Te2 Ti1 in No. 166; r²SCAN+D3(BJ); min. optical phonon freq. at Γ (imag. as negative): 99.51 cm-1